Within r2SCAN+rVV10, a short-circuited VN(111)/ZnO(0001)/VN(111) capacitor with a wurtzite film and V-terminated electrodes (8 cation planes thick, rock-salt VN strained to fit the film, single domain, at the interface that the polarization points away from) (remark: not checked against measurements; an electrode reconstructed; an interface reacted) is found to have an interface distance d from the film's terminal cations to the electrode's first atomic layer of 2.60 angstrom, a buckling of the first electrode layer of 0.02 angstrom, an electrode Bader charge (half nearest the interface) of 9.65 e/nm², a Bader atomic charge averaged over the film's outermost O atoms of -1.24 e and a height of the film's outermost O atom relative to its last cation plane of 1.35 angstrom.
An ordered monolayer of the thiol C7H8S (R-SH → RS* + ½ H2, R = benzyl) on bare NiAl(110) surface (coverage 4.33 molecules nm⁻², 2 per surface cell) was studied in BEEF-vdW on rev-vdW-DF2 geometries (remark: not checked against measurements), where its reaction energy per molecule relative to the uncoated surface and gas-phase molecules (negative = favorable) equals -1.18 eV and its Φ_bare equals 4.89 eV.
Within harmonic transition-state theory on rev-vdW-DF2, the reaction Rh(C2H4)2(acac)* + O* → Rh(CH3C(O)CHC(CH2)O)(C2H4)2* + OH* on Rh(100) (acac: acetylacetonate) (remark: this method missed its lab check on barriers) is found to have a log10 of the site-normalized forward rate constant in s⁻¹ at unit coverages, 200 °C of 3.6, a log10 of the site-normalized forward rate constant in s⁻¹ at unit coverages, 300 °C of 5.1, a log10 of the site-normalized forward rate constant in s⁻¹ at unit coverages, 400 °C of 6.2 and a log10 kb (s⁻¹ per site, unit coverages) at 300 °C of -0.6.
Within r2SCAN+rVV10, the reaction O-AlEt2* + O3 → O-AlEt(CH2CH2-OOOH)* (oxidant's insertion; following O-H* + AlEt3 → O-AlEt2* + C2H6; the grafted Al is bonded to one O and one OH of the surface) on α-cristobalite SiO2(101) with single silanols (one OH per surface Si) at 4.9 per nm² (1.63 nm² supercell) (remark: not checked against measurements; a higher saddle may lie on the way; a lower path may exist; a spin crossing wasn't calculated; one determinant describes ozone poorly) is found to have an ETS − E(separated reactants) of -0.72 eV and an Eb,rev from an intermediate state of 1.79 eV.
Within DFT-r2SCAN, a Ga atom (bonded to 5 O; 3.22 Å from the defect) at interstitial H (charge -1; as a hydroxyl; nearest metals Zn at 2.3 Å, Ga at 2.3 Å, Ga at 2.4 Å, Ga at 2.7 Å and Ga at 3.0 Å) in a-Ga-Zn-O (cation ratio Ga:Zn = 5:1) (remark: not checked against measurements; a learned potential made the glass; metals trap two of the electrons; includes a lasting rearrangement of the glass; without the cell's charged background, about 0.2 eV higher per unit of positive charge; with the core hole its sign may differ) is found to have an initial-state Ga 1s core-level shift (CLS) from the mean Ga binding energy in the defect-free film of -0.14 eV and an initial-state chemical shift of the Ga 1s XPS binding energy from the same atom's defect-free value of 0.10 eV.
Within DD-r2SCAN, vanadium incorporated on the Hf sublattice in hafnium(IV) silicate (I41/amd) (lowest-energy structure taken separately for each charge) (remark: the supercell may bias an open shell's anisotropy; not checked against measurements) is found to have a change in formation energy per unit tensile biaxial strain in the (001) plane for charge state -2 with the Fermi level at the valence band maximum of -48 meV/%, a lowest slope of formation energy vs. tensile strain among defect orientations, uniaxial stress along [100], charge -2, Fermi level at the valence band maximum of -31 meV/% and a formation energy change per unit tensile strain under [100] uniaxial stress, highest value over orientations, q = -2, EF at the valence band maximum of -15 meV/%.
Ru diffusion via vacancies in titanium (P63/mmc) (occupying the Ti lattice site, associated with a missing Ti atom) was studied in DFT-r2SCAN, where its magnetic moment of the ruthenium atom in the minimum-energy configuration equals 0 μ_B, its relaxation volume in the lowest-energy state equals -12.4 Å^3 and its shortest Ru–Ti interatomic distance in the most stable configuration equals 2.57 angstrom.
Within HSE06+D3(BJ)//r2SCAN+rVV10, Zn_6 on clean GaAs(110) (lowest total energy among the structures sampled, no cluster-surface reaction) (remark: the same calculation in r2SCAN+rVV10 missed its lab check; the flat form isn't level) is found to have an Eb/n relative to isolated adatoms (positive = attractive) of 0.06 eV, an average binding energy per atom of the supported cluster, free-atom reference (positive = bound) of 1.05 eV and a splitting energy into 4-atom + 2-atom adsorbed clusters of 0.53 eV.
the reaction Co(acac)2* → Co(acac)* + acac* on Co/Si-terminated CoSi(100) precovered with 10.2 H per nm² (1.56 nm² cell, acac: acetylacetonate) was studied in RPBE//rev-vdW-DF2 (remark: DFT didn't follow the whole path; the reactant is unbound in this method, so this means little), where its forward barrier Ea,fwd, referenced to the adsorbed reactant equals 1.27 eV.
gaseous InMe2(iPr) (name: isopropyldimethylindium) was studied in binary-encounter-Bethe (BEB) theory on G0W0 levels//ωB97X-D3(BJ) (remark: not checked against measurements), where its k_ion (Maxwellian electrons, kBT = 2 eV) equals 6.7e-16 m³/s, its k_ion (Maxwellian electrons, kBT = 3 eV) equals 4.9e-15 m³/s, its k_ion (Maxwellian electrons, kBT = 5 eV) equals 3e-14 m³/s and its k_ion (Maxwellian electrons, kBT = 10 eV) equals 1.5e-13 m³/s.
gaseous Y(SiH3)Cl2 (name: dichloro(silyl)yttrium) was studied in binary-encounter-Bethe (BEB) theory on G0W0 levels//ωB97X-D3(BJ) (remark: not checked against measurements), where its 10 eV total electron ionisation (EI) cross-section equals 0.244 Å², its 12 eV total electron ionisation (EI) cross-section equals 0.764 Å², its 15 eV total electron ionisation (EI) cross-section equals 3.70 Å², its 20 eV total electron ionisation (EI) cross-section equals 8.00 Å², its 30 eV total electron ionisation (EI) cross-section equals 13.0 Å² and its 50 eV total electron ionisation (EI) cross-section equals 16.3 Å².
Within DFT-r2SCAN, a Ga atom (bonded to 4 O; 3.93 Å from the defect) at interstitial H (charge -1; as a hydroxyl; nearest metals Ga at 2.3 Å, Zn at 2.6 Å, In at 2.7 Å, Ga at 2.7 Å and Ga at 3.0 Å) in amorphous indium gallium zinc oxide with an atomic ratio of In:Ga:Zn = 3:2:1 (remark: not checked against measurements; a learned potential made the glass; it may ionize in a larger cell; metals trap two of the electrons, and in HSE06 such forms are almost never as stable as charge +1; without the cell's charged background, about 0.2 eV higher per unit of positive charge; with the core hole its sign may differ) is found to have an initial-state Ga 1s core-level shift (CLS) from the mean Ga binding energy in the defect-free film of 0.21 eV and an initial-state chemical shift of the Ga 1s XPS binding energy from the same atom's defect-free value of 0.04 eV.
Sn-O scission by H3PO4(aq) in Sn(CH3)2(OH)-OSn(OH)2CH3 (Sn-oxo resist cluster model) (3 additional explicit H₂O, etchant at 1 mol L⁻¹, path starting with binding of the new group at the metal center) was studied in PBE0-D3(BJ)/SMD//B3LYP-D4 (remark: this method missed its lab check; includes the metal's uptake of water; the metal may hold too few waters; forms with a further bridge, which can be much lower, were left out), where its free energy of the pre-reaction complex with respect to the isolated reactants at 25 °C equals -36.5 kJ mol⁻¹, its Gibbs energy of the first transition state relative to the separated reactants (Sn-O forms and Sn-O breaks, 25 °C) equals -5.7 kJ/mol, its Gibbs energy with respect to the infinitely separated reactants of the intermediate with the bond intact and a new group other than water coordinated to the metal at 25 °C equals -47.1 kJ mol⁻¹ and its relative Gibbs energy of the post-reaction complex (25 °C, separated reactants as zero) equals -38.5 kJ mol⁻¹.
Within RPBE//r2SCAN+rVV10, the ligand transfer F* + HCl → Cl* + HF, which hands Cl to a top Zn atom (originally bonded to 4 F and 1 O) on fluorinated wz-ZnO(10-10), 11.9 F nm⁻² (1.34 nm² supercell) (remark: not checked against measurements; the surface is metastable, as it has a lower form) is found to have a most strongly bound state energy found, relative to the isolated reactants of -0.38 eV and a reaction energy from the most strongly bound state found to the separated products of -0.04 eV.
A substrate-free layer, 1.94 nm thick, parallel to the (100) plane of iridium monosilicide (Pnma) (21-atomic-layer slab, both surfaces Si-terminated, unrelaxed spacing of 1.00 Å to the subsurface Ir layer, T = 300 K, transport along [010]) was studied in PBEsol + non-self-consistent spin-orbit coupling on rescaled r2SCAN geometries (remark: not checked against measurements), where its Sharvin conductance per width GSh/W at a Fermi-level offset of -0.2 eV equals 11.9 G₀/nm, its Sharvin conductance per width GSh/W at a Fermi-level offset of -0.1 eV equals 14.5 G₀/nm, its Sharvin conductance per width GSh/W at a Fermi-level offset of +0.1 eV equals 14.7 G₀/nm and its Sharvin conductance per width GSh/W at a Fermi-level offset of +0.2 eV equals 13.0 G₀/nm.
an adlayer of Me-amd on Al/Ru-terminated RuAl(110) (1.77 nm² cell, Me-amd: N,N'-dimethylacetamidinate) was studied in r2SCAN+rVV10//rev-vdW-DF2 (remark: not checked against measurements; a forced packing, past saturation; the slab's lower magnetic state isn't used), where its coverage-dependent average formation energy per adsorbate, θ = 3.9 nm⁻², relative to CH4, NH3 and H2 in the gas phase equals 3.93 eV.
The complex formed by vanadium incorporated on the Si sublattice and F incorporated on the C sublattice in 4H-carborundum (4H polytype, charge -1, spin 3/2, on the hexagonal site of Si and the quasi-cubic site of C, about Cs symmetry, nucleus: Si with 3 C at 1.86 to 1.93 Å, 2.77 Å from the atom with the most spin, mean of 2 alike) was studied in DD-PBE0 on HSE06 geometries (remark: the isotropic part lacks core polarization), where its ²⁹Si isotropic hf coupling (Axx + Ayy + Azz)/3 equals -38.0 MHz and its ²⁹Si anisotropic HFCC A_aniso (A∥ = A_iso + 2A_aniso) equals -6.25 MHz.
Within r2SCAN+rVV10, polar orthorhombic (Pca21) ZrO2 with Al on 3.12% of the cation sites and H on 1.56% of the anion sites (stress-free, one quasi-random Zr31AlO63H cell, uniform polarization reversal with the polar and spacer layers swapping roles) is found to have a mean anion shift relative to the cation sublattice of 0.540 angstrom and an effective charge of an anion over its travel of -1.96 e.
Within DFT-r2SCAN, an O atom (bonded to 1 In and 2 Ga; 3.81 Å from the defect) at an O vacancy (charge +2; the missing O was bonded to 3 In and 1 Ga; nearest metals In at 2.0 Å, In at 2.1 Å, Ga at 2.3 Å, In at 2.5 Å and Ga at 3.3 Å) in amorphous In-Ga oxide (In:Ga = 1:1) (remark: such values missed their lab check; a learned potential made the glass) is found to have a ¹⁷O quadrupole coupling C_Q (eQV_zz/h) of 4.60 MHz and an electric field gradient asymmetry parameter of 0.39.
Within DFT-HSE06, Ba on Hf's site next to Sr on Hf's site in monoclinic HfO2 (P21/c) (in its lowest form at each charge) (remark: not checked against measurements) is found to have a ΔE^f (q = -2, EF = Ev, hydrostatic, ΔV/V0 = -1.5%) of 575 meV, a ΔE^f (q = -2, EF = Ev, hydrostatic, ΔV/V0 = +1.5%) of -559 meV, an E_form(ε_biax = -2%) − E_form(ε_biax = 0), (001) plane, q = -2, EF = EV of 1180 meV, an E_form(ε_biax = +2%) − E_form(ε_biax = 0), (001) plane, q = -2, EF = EV of -1207 meV, a formation energy change ΔE_form at the VBM for defect charge -2 (uniaxial stress ∥ [100], -1% strain) of 294 meV and a formation energy change ΔE_form at the VBM for defect charge -2 (uniaxial stress ∥ [100], +1% strain) of -314 meV.
The reaction Al(OH)2* + F* + H2O(g) → Al(OH)3* + HF(g) at a top Al atom (originally bonded to 5 F) on α-AlF3(01-12) at its fivefold site (1.92 nm² cell) was studied in HSE06-D3(BJ)//r2SCAN+rVV10 (remark: not checked against measurements), where its ΔE_uptake of the ligand equals 0.42 eV.
A Ga atom (bonded to 4 O; 3.56 Å from the defect) at an O vacancy holding one H (charge +1; as H on metal; the missing O was bonded to 2 In, 1 Ga and 1 Zn; nearest metals Ga at 1.6 Å, Zn at 2.1 Å, In at 2.4 Å, In at 2.5 Å and Ga at 3.2 Å) in amorphous indium gallium zinc oxide with an atomic ratio of In:Ga:Zn = 4:1:1 was studied in HSE06 on r2SCAN geometries (remark: such values missed their lab check; a learned potential made the glass), where its C_Q (e²qQ/h) of ⁷¹Ga equals 12.3 MHz.
an α-In2Se3-type monolayer of In2S2Se (S-In-S-In-Se from the bottom) (a polar AbBaC stacking with its lattice relaxed independently, compared with the polar form whose tetrahedral metal is at the bottom) was studied in DFT (LDA) (remark: not checked against measurements), where its energy relative to the polar phase equals 8.16 meV per 5-atom cell.
Within binary-encounter-Bethe (BEB) theory on G0W0 levels//ωB97X-D3(BJ), gaseous AlMe(NH2)2 (name: diamido(methyl)aluminium) (remark: not checked against measurements) is found to have a k_ion (Maxwellian electrons, kBT = 2 eV) of 3.6e-16 m³/s, a k_ion (Maxwellian electrons, kBT = 3 eV) of 2.8e-15 m³/s, a k_ion (Maxwellian electrons, kBT = 5 eV) of 1.7e-14 m³/s and a k_ion (Maxwellian electrons, kBT = 10 eV) of 8.7e-14 m³/s.